| crystal | symmetry | system | functional | remark | ionisation energy [eV] |
|---|---|---|---|---|---|
| francium osmium fluoride (FrOsF₆) | No. 148 | (112̄0) slab, 4.0 Å film | HSE06 | - | 8.30 |
| cesium lithium chloride (CsLiCl₂) | No. 129 | (100) slab, 12.1 Å film | r2SCAN | - | 6.46 |
| Mo₂SSeTe₂ | No. 8 | sheet, 2 layers | r2SCAN | doubtful | 5.28 |
| Ge₂STe | No. 11 | (100) slab, 11.5 Å film | HSE06 | - | 4.80 |
| SrHgPb | P63mc | (11-20) surface, 5.0 Å film | HSE06 | - | 3.45 |
| YScCTe | P63mc | (11-20) surface, 3.7 Å film | PBEsol | - | 4.20 |
| LaSF (lanthanum fluorosulfide) | No. 187 | (112̄0) slab, 12.3 Å film | PBEsol | - | 5.10 |
| ZnMoN2 | P63mc | (11-20) surface, 7.2 Å film | optB88-vdW | - | 4.30 |
| CrS2 | R3m | sheet, 1 layer | HISS | - | 6.47 |
| La₄Bi₂AsN₂ | No. 12 | (010) slab, 8.3 Å film | r2SCAN | - | 2.89 |
| CdSn4Se5 | I4/mmm | (110) surface, 11.8 Å film | HSE06 | doubtful: this k-mesh is coarse for a metal | 4.35 |
| PbCdBr₂I₂ | No. 12 | sheet, 1 layer | r2SCAN+rVV10 | - | 6.72 |
| Li₂ZrF₆ (lithium hexafluorozirconate) | No. 162 | (112̄0) slab, 7.5 Å film | HISS | - | 10.05 |
| Pb₂CdSe₂Te | No. 71 | (010) slab, 12.1 Å film | optB86b-vdW | - | 4.49 |
| francium chromium selenide (FrCrSe₂) | No. 166 | (112̄0) slab, 7.7 Å film | PBEsol | - | 2.89 |
| rubidium sodium iridium chloride (Rb₂NaIrCl₆) | No. 164 | (112̄0) slab, 14.0 Å film | HSEsol | - | 6.37 |
| BaAs3 | P21/c | (100) surface, 12.9 Å film | r2SCAN+D3(BJ)-ATM | - | 3.76 |
| potassium mercury aluminum sulfide (KHg₂AlS₄) | No. 23 | (010) slab, 11.2 Å film | r2SCAN+D3(BJ)-ATM | - | 6.55 |
| In₅NP₃As | No. 160 | (112̄0) slab, 6.1 Å film | PBEsol | - | 5.07 |
| PtSSe | No. 166 | sheet, 1 layer | optB88-vdW | doubtful | 5.64 |
| Hg₂STe | No. 122 | (110) slab, 6.6 Å film | PBEsol | - | 5.17 |
| Sn5STe4 | R-3m | (11-20) surface, 8.8 Å film | HSE06 | - | 4.70 |
| tantalum zinc nitride (Ta₃Zn₂N) | No. 213 | (001) slab, 5.2 Å film | r2SCAN | - | 3.90 |
| NH4At | P-43m | (110) surface, 6.2 Å film | r2SCAN | - | 5.23 |
| Cd₂Zn₃S₄Se | No. 44 | (100) slab, 5.9 Å film | PBEsol | - | 5.73 |
| Hg₂SeTe | No. 31 | (110) slab, 8.0 Å film | mBEEF | - | 5.87 |
| cesium calcium indium bromide (CsCaInBr₆) | No. 149 | (112̄0) slab, 10.8 Å film | r2SCAN | - | 6.86 |
| beryllium cadmium mercury telluride (BeCdHgTe₃) | No. 8 | (010) slab, 4.3 Å film | r2SCAN | - | 5.53 |
| Pb4S3Se | Pmmn | (100) surface, 4.2 Å film | WC | - | 4.60 |
| SnPo | No. 216 | (110) slab, 10.2 Å film | HSE06 | - | 5.06 |
| BiSbS2I2 | Pmn21 | sheet, 1 layer | HSE06@PBE | doubtful: the k-points may have missed a band edge, or a crossing of bands | 6.15 |
| gallium aluminum nitride (GaAlN₂) | - | (010) film, about 8 Å thick | PBEsol | - | 4.78 |